DFT results

r2SCAN+rVV10 shifted to the HSE06 gap gives orthorhombic AlCa<sub>2</sub>InSe<sub>5</sub> (space group Cmc2<sub>1</sub>) a computed absorption onset relative to the band gap of 0.18 eV, a direct absorption onset at α = 10 μm⁻¹ of 2.77 eV, an α at 589 nm (direct transitions only) of 0.00 per μm and an ideal solar cell efficiency for a 0.5 μm thick absorber with direct absorption only of 14.5 %.
r2SCAN+U shifted to the HSE06 gap predicts that CrLaO6Ta (space group P-31c) has a computed absorption onset relative to the band gap of 0.42 eV, a direct absorption onset at α = 10 μm⁻¹ of 2.77 eV, an α at 589 nm (direct transitions only) of 0.00 per μm and an ideal solar cell efficiency for a 0.5 μm thick absorber with direct absorption only of 7.7 %.
r2SCAN+U shifted to the HSE06 gap gives monoclinic O<sub>4</sub>WY (space group C2) a computed absorption onset relative to the band gap of 0.24 eV, a direct absorption onset at α = 10 μm⁻¹ of 1.12 eV, an α at 589 nm (direct transitions only) of 1.7 per μm and an ideal solar cell efficiency for a 0.5 μm thick absorber with direct absorption only of 16.4 %.
r2SCAN+rVV10 shifted to the HSE06 gap predicts that orthorhombic GaRb<sub>2</sub>Sb<sub>2</sub> (space group Pnma) has a computed absorption onset relative to the band gap of 0.09 eV, a direct absorption onset at α = 10 μm⁻¹ of 1.98 eV, an α at 589 nm (direct transitions only) of 21 per μm and an ideal solar cell efficiency for a 0.5 μm thick absorber with direct absorption only of 29.9 %.
r2SCAN+rVV10 shifted to the HSE06 gap predicts that NaTl2GaI4 (space group P2/m) has a computed absorption onset relative to the band gap of 0.27 eV, a direct absorption onset at α = 10 μm⁻¹ of 3.23 eV, an α at 589 nm (direct transitions only) of 0.00 per μm and an ideal solar cell efficiency for a 0.5 μm thick absorber with direct absorption only of 12.7 %.
r2SCAN shifted to the HSE06 gap gives HoLu2N3 (space group P-3m1) (remark: 4f levels left out) a computed absorption onset relative to the band gap of 0.64 eV, a direct absorption onset at α = 10 μm⁻¹ of 1.59 eV, an α at 589 nm (direct transitions only) of 21 per μm and an ideal solar cell efficiency for a 0.5 μm thick absorber with direct absorption only of 14.8 %.
r2SCAN shifted to the HSE06 gap predicts that monoclinic AsCdPSi (space group Cc) has a computed absorption onset relative to the band gap of 0.53 eV, a direct absorption onset at α = 10 μm⁻¹ of 2.78 eV, an α at 589 nm (direct transitions only) of 0.23 per μm and an ideal solar cell efficiency for a 0.5 μm thick absorber with direct absorption only of 13.5 %.
r2SCAN shifted to the HSE06 gap predicts that tetragonal Au<sub>2</sub>PbS<sub>4</sub> (space group I4<sub>1</sub>/a) has a computed absorption onset relative to the band gap of 0.42 eV, a direct absorption onset at α = 10 μm⁻¹ of 1.80 eV, an α at 589 nm (direct transitions only) of 13 per μm and an ideal solar cell efficiency for a 0.5 μm thick absorber with direct absorption only of 15.8 %.
r2SCAN+rVV10 shifted to the HSE06 gap predicts that rhombohedral BiBrSr<sub>2</sub> (space group R-3m) has a computed absorption onset relative to the band gap of 0.06 eV, a direct absorption onset at α = 10 μm⁻¹ of 2.02 eV, an α at 589 nm (direct transitions only) of 14 per μm and an ideal solar cell efficiency for a 0.5 μm thick absorber with direct absorption only of 29.6 %.
r2SCAN+U shifted to the HSE06 gap gives triclinic Fe<sub>2</sub>O<sub>6</sub>ScSn (space group P1) a computed absorption onset relative to the band gap of 1.44 eV, a direct absorption onset at α = 10 μm⁻¹ of 3.35 eV, an α at 589 nm (direct transitions only) of 0.00 per μm and an ideal solar cell efficiency for a 0.5 μm thick absorber with direct absorption only of 1.7 %.
r2SCAN+U+rVV10 shifted to the HSE06 gap gives trigonal Br<sub>6</sub>Li<sub>2</sub>Mn (space group P-31m) a computed absorption onset relative to the band gap of 0.15 eV, a direct absorption onset at α = 10 μm⁻¹ of 1.49 eV, an α at 589 nm (direct transitions only) of 26 per μm and an ideal solar cell efficiency for a 0.5 μm thick absorber with direct absorption only of 28.8 %.
r2SCAN+rVV10 shifted to the HSE06 gap gives monoclinic Cs<sub>2</sub>HfTe<sub>6</sub>Tm<sub>2</sub> (space group C2/m) (remark: 4f levels left out) a computed absorption onset relative to the band gap of 0.69 eV, a direct absorption onset at α = 10 μm⁻¹ of 2.32 eV, an α at 589 nm (direct transitions only) of 0.92 per μm and an ideal solar cell efficiency for a 0.5 μm thick absorber with direct absorption only of 13.1 %.